DFT results

Calculations on NbWAu₈ [No. 65] with GGA-PBEsol yield an elastic Debye temperature of 208.4 K.